Task: estimate the RPBE//r²SCAN+rVV10 result for the etch step (*O)3Si(OH) + HF(g) + H2O(g) → (*O)3SiF + H2O(g) + H2O(g) (HF replacing OH, with H2O as the proton's relay) on SiO₂ (amorphous, free surface OH: 1.4 nm⁻²) (at the silicon atom originally bound to oxygen at 1.62, 1.64, 1.64 and 1.66 Å, with the 1.62 Å bond being cleaved, 1.45 nm² slab model) (remark: not checked against measurements; one patch of a glass that a learned potential made; one site of one small amorphous model; other bonds change too; the surface is metastable, as it has a lower form).
Answer: E(separated products) − E(separated reactants) -0.46 eV, energy of the adsorbed products relative to the separated reactants -0.21 eV and total desorption energy of the two gaseous products -0.25 eV

Q: What does optB88-vdW//rev-vdW-DF2 give for the fragmentation of adsorbed SiICH₂CHCH₂ into CH₂CHCH₂ and SiI adspecies on Si-terminated NiSi₂(111) (remark: not checked against measurements)?
A: The ΔE_rxn (species adsorbed separately) is 0.31 eV.

Q: What does optB88-vdW//rev-vdW-DF2 give for the ligand-loss step on N/Ti-terminated TiN(100) (Ti(N(CH₃)₂)(NH₂)* → Ti(NH₂)* + N(CH₃)₂*) (remark: this method puts whole depositions too far uphill)?
A: The ΔE_rxn (species adsorbed separately) is 1.72 eV.

Task: estimate the rev-vdW-DF2 result for the reaction Ru(C6H6)(chd)* + O* → Ru(chd)* + cyclo[CH(O)CHCHCHCHCH]* on Ru(10-15) (chd: 1,3-cyclohexadiene) (remark: this method puts whole depositions too far uphill).
Answer: ΔE_rxn (species adsorbed separately) -0.60 eV

Task: estimate the r²SCAN+rVV10 result for the ligand transfer F* + Hhfac → hfac* + HF, which hands hfac to a top In atom (originally bonded to 3 O and 3 F) on fluorinated In₂O₃(111) surface of the bixbyite phase at a F coverage of 3.4 nm⁻² (surface area of 1.78 nm² per cell) (remark: not checked against measurements; the ligand ends on another atom).
Answer: E_rxn, isolated reactants to isolated products -0.42 eV

Task: estimate the HSE06-D3(BJ)//r²SCAN+rVV10 result for the reaction Mo(cht)(CO)3 → Mo(cht)(CO)2* + CO (Mo(cht)(CO)3 = tricarbonyl(cycloheptatriene)molybdenum) at a full inhibitor layer of (dimethylamino)trimethylsilane (bound by SiMe3(NMe2) + H* → SiC3H9* + C2H7N; 2.7 per nm²), less one molecule per cell, on a-Al₂O₃ with an OH site density of 7.2 sites/nm² (A = 1.11 nm² per cell) (remark: not checked against measurements; one patch of a glass that a learned potential made; the slab has a lower form).
Answer: reaction energy with the products still adsorbed, referenced to the separated reactants -0.15 eV and ΔE, separated reactants → separated products 0.17 eV

Q: What does r²SCAN on r²SCAN+rVV10 geometries give for the reaction Si-C + HCl → Si-Cl + H-C of one molecule with one Si-C bond in OSG (SiCOH) with a Si-CH₂-Si to Si-O-Si ratio of 1:3 (Si₃₂C₁₆O₄₈H₃₂ cell) (one bond chosen as representative, 1.85 Å long, coordination 2 O + 2 C at the attacked Si and 2 H + 2 Si at the leaving C, angles to the bond at that C 110°, 110°, 111°) (remark: the same calculation in r2SCAN+rVV10 missed its lab check on reaction energies; the glass is a bond-switching model)?
A: The reaction energy ΔE referenced to the isolated molecule and the bare glass, negative if favorable is 0.14 eV.

Task: estimate the r²SCAN+rVV10//rev-vdW-DF2 result for loss of one H atom from adsorbed SiH₂Br₂ to the surface, forming SiHBr₂* and H*, on Si-terminated WSi₂(112) in the tetragonal phase (remark: not checked against measurements).
Answer: ΔE_rxn (species adsorbed separately) -1.45 eV

Task: estimate the RPBE//rev-vdW-DF2 result for the reaction IrO(chd)* → IrO* + chd* on Ir(211) (chd: 1,3-cyclohexadiene) (remark: this method puts whole depositions too far uphill).
Answer: ΔE_rxn (species adsorbed separately) -1.53 eV

Q: What does optB88-vdW//rev-vdW-DF2 give for dissociation of adsorbed H₂ into 2 adsorbed H atoms on Co/Si-terminated CoSi(100) (remark: not checked against measurements)?
A: The ΔE_rxn (species adsorbed separately) is 0.20 eV.

Q: What does optB88-vdW//rev-vdW-DF2 give for the dissociation of adsorbed CHCHC(O)CCHC into adsorbed CCHC(O)CCHC and H on Mo(110) (remark: not checked against measurements)?
A: The ΔE_rxn (species adsorbed separately) is -0.19 eV.

Task: estimate the optB88-vdW//rev-vdW-DF2 result for the reaction Ru(chd)(CO)* → Ru(chd)* + CO* on Al-terminated RuAl(100) (chd: 1,3-cyclohexadiene) (remark: this method puts whole depositions too far uphill).
Answer: ΔE_rxn (species adsorbed separately) 1.08 eV

Q: What does optB88-vdW//rev-vdW-DF2 give for dissociation of adsorbed CH₂NH into CH₂N* and H* on Al-terminated Al₃Ti(110) (remark: not checked against measurements)?
A: The ΔE_rxn (species adsorbed separately) is -0.41 eV.

Q: What does optB88-vdW//r²SCAN+rVV10 give for the reaction C3H9Si* + H2O → C3H10OSi + H* at a full inhibitor layer of chlorotrimethylsilane (bound by SiMe3Cl → SiC3H9* + Cl*; 2.0 per nm²) on clean W(110) (A = 1.48 nm² per cell) (remark: r2SCAN+rVV10 missed its lab check on layers' densities and losses)?
A: The reaction energy with the products still adsorbed, referenced to the separated reactants is -1.54 eV, the ΔE, separated reactants → separated products is -0.33 eV and the product desorption energy is 1.21 eV.

Q: What does ωB97M-V//r²SCAN+rVV10 give for the etch step *TiF2 + HF(g) → *TiF2-F + H (on 1 O) (HF splitting its H-F bond; once the site has reacted with 2 HF) on tetragonal SrTiO₃(001) (clean, TiO₂-terminated) (surface area of 1.21 nm² per cell) (remark: not checked against measurements; other bonds change too; the product isn't quite the equation's; the reference surface relaxed to a lower form)?
A: The energy of reaction, separated reactants to product is -1.95 eV.

Q: What does r²SCAN+rVV10//rev-vdW-DF2 give for the reaction SiCl* + H* → HCl* + Si* on Si-terminated Mo₃Si(110) (remark: not checked against measurements)?
A: The ΔE_rxn (species adsorbed separately) is 0.83 eV.

Q: What does r²SCAN+rVV10 give for the reaction Mg(C5H5)2(g) → MgC5H5* + C5H5* (dissociative adsorption; MgC5H5 goes to the N atom and C5H5 to the In atom) at two bonded surface atoms (bare In and bare N) on adsorbate-free InN(101̄0) (A = 1.61 nm² per surface cell) (remark: not checked against measurements)?
A: The product energy referenced to the separated reactants is -2.71 eV.

Q: What does rev-vdW-DF2 on r²SCAN+rVV10 geometries give for the reaction Si-C + H2O → Si-OH + H-C of one molecule with one Si-C bond in a-SiOCN containing 11 at.% H (Si₄₀O₄₀N₁₈C₁₀H₁₄ cell) (at one 1.88 Å bond picked as typical, with the attacked Si bonded to 2 O, 1 N and 1 C, and the leaving C to 4 Si at angles of 105°, 111° and 122° to the bond) (remark: the same calculation in r2SCAN+rVV10 missed its lab check on reaction energies; the glass is a bond-switching model; other bonds change too)?
A: The reaction energy ΔE referenced to the isolated molecule and the bare glass, negative if favorable is 0.01 eV.

Task: estimate the RPBE//rev-vdW-DF2 result for the reaction CCHCHCHCC* → CCHCHCHC* + C* on Al/Sc-terminated Al3Sc(111) (remark: not checked against measurements; an adsorbed atom has sunk below the surface).
Answer: ΔE_rxn (species adsorbed separately) -0.21 eV

Task: estimate the r²SCAN+rVV10 result for the reaction MoO2Cl2 → MoO2Cl* + Cl* at a full inhibitor layer of 3-hexyne (bound by hexyne + H* → C6H11*; 2.5 per nm²) on a-HfO₂ with an OH site density of 6.7 sites/nm² (A = 1.19 nm² per cell) (remark: not checked against measurements; one patch of a glass that a learned potential made).
Answer: reaction energy with the products still adsorbed, referenced to the separated reactants -0.87 eV

Task: estimate the r²SCAN+rVV10//rev-vdW-DF2 result for the reaction Rh(CH2CHCH2)2* → Rh(CH2CHCH2)* + CH2CHCH2* on Rh(211) (remark: this method puts whole depositions too far uphill; the slab's lower magnetic state isn't used).
Answer: ΔE_rxn (species adsorbed separately) -0.57 eV

Q: What does r²SCAN+rVV10 give for the etch step H(g) → H (on the site's own Si), with the surface's Ge-Si parted (the first reaction of H• near the Si-Si dimer bond of (*Ge)2(*SiH)SiH; Ge in place of two of the site's Si neighbours) on Si(100)-(2×1):H with one H on each dimer atom (surface area of 1.18 nm² per cell) (remark: not checked against measurements)?
A: The energy of reaction, separated reactants to product is -1.16 eV.

Q: What does r²SCAN+rVV10//rev-vdW-DF2 give for the reaction step Ta(NH)Br₃(ad) → Ta(HBr)NBr₂(ad) over ε-TaN(101̄1) with nitrogen termination (remark: this method puts whole depositions too far uphill)?
A: The ΔE_rxn (species adsorbed separately) is 1.75 eV.

Q: What does rev-vdW-DF2 give for loss of one H atom from adsorbed HCO to the surface, forming CO* and H*, on Si-terminated MoSi₂(112) in the tetragonal phase (remark: not checked against measurements)?
A: The ΔE_rxn (species adsorbed separately) is 0.17 eV.

Task: estimate the r²SCAN+rVV10 result for the reaction [C7H5O2]* + HfCl4 → Cl* + [C7H5O2]HfCl3 at a full inhibitor layer of benzoic acid (bound by PhCOOH + NH2* → C7H5O2* + NH3; 4.3 per nm²) on a-Si₃N₄ with an areal density of 4.3 per nm² for NH₂ and 4.3 per nm² for NH (A = 1.16 nm² per cell) (remark: not checked against measurements; its edge-sharing tetrahedra may be unusually reactive; one patch of a glass that a learned potential made; the slab has a lower form).
Answer: reaction energy with the products still adsorbed, referenced to the separated reactants 0.69 eV and ΔE, separated reactants → separated products 0.34 eV

Q: What does rev-vdW-DF2//r²SCAN+rVV10 give for the reaction OH* + BuPO3H2 → O2P(OH)Bu* + H2O (BuPO3H2 = butylphosphonic acid) on model native oxide of Cu: Cu₂O(100), bridging OH coverage 5.6 per nm² (A = 1.43 nm² per cell) (remark: not checked against measurements)?
A: The reaction energy with the products still adsorbed, referenced to the separated reactants is -0.90 eV, the ΔE, separated reactants → separated products is -0.78 eV, the E(separated products) − E(separated reactants), with the surface annealed is -0.98 eV and the product desorption energy is 0.12 eV.

Task: estimate the rev-vdW-DF2 result for the reaction Ti(N(CH3)2)2Cl2* → Ti(N(CH3)2)Cl2* + N(CH3)2* on Si-terminated C54-TiSi2(111) precovered with 17.6 Si per nm² (1.36 nm² cell) (remark: this method puts whole depositions too far uphill; the surface itself rearranges; the layer rearranges into a lower form than its reference; the layer has a lower arrangement that the search missed; the search may have missed a lower arrangement of the layer).
Answer: ΔE_rxn (species adsorbed separately) -1.53 eV

Q: What does r²SCAN+rVV10 give for the reaction O-[C4H12NSi]* + MoCl5 → O-MoCl4* + [C4H12NSi]Cl* at a full inhibitor layer of bis(dimethylamino)dimethylsilane (bound by SiMe2(NMe2)2 + H* → SiC4H12N* + C2H7N; 2.0 per nm²), less one molecule per cell, on a-TiO₂ with an OH site density of 4.1 sites/nm² (A = 1.46 nm² per cell) (remark: not checked against measurements; one patch of a glass that a learned potential made)?
A: The reaction energy with the products still adsorbed, referenced to the separated reactants is -0.90 eV.

Q: What does rev-vdW-DF2 give for the bond-breaking step that turns adsorbed CH₃N(CH₃)CH₂CHN(CH)CH₃ into adsorbed CH₃N(CH₃)CH₂CHN(C)CH₃ plus hydrogen adatom on Al/Co-terminated CoAl(110) (remark: not checked against measurements)?
A: The ΔE_rxn (species adsorbed separately) is -0.49 eV.

Task: estimate the HSE06-D3(BJ)//r²SCAN+rVV10 result for the reaction SiH2(g) → SiH2* (addition to dangling bonds; the Si atom bridges the two sites) at two bonded surface atoms (bare Ge and bare Ge) on H/Si(110) surface, H-covered everywhere but the reaction site (A = 1.25 nm² per surface cell) (remark: not checked against measurements; a structure isn't fully relaxed).
Answer: product energy referenced to the separated reactants -2.98 eV

Q: What does optB88-vdW//rev-vdW-DF2 give for the reaction Cu(C2H5)* → Cu* + C2H5* on Al-terminated θ-CuAl2(001) (remark: this method puts whole depositions too far uphill; the surface itself rearranges)?
A: The ΔE_rxn (species adsorbed separately) is -0.23 eV.

Q: What does r²SCAN+rVV10 give for the reaction O-[C6H11]* + Ru(EtCp)2 → O-Ru(EtCp)* + [C6H11]EtCp (Ru(EtCp)2 = bis(ethylcyclopentadienyl)ruthenium) at a full inhibitor layer of 3-hexyne (bound by hexyne + H* → C6H11*; 3.0 per nm²), less one molecule per cell, on hydroxylated monoclinic ZrO2(-111), with 4.5 bridging OH per nm² (1.33 nm² cell) (remark: not checked against measurements; other bonds change too; the reference layer relaxed to a lower form; the separated products may be too high)?
A: The ΔE, separated reactants → separated products is 1.30 eV.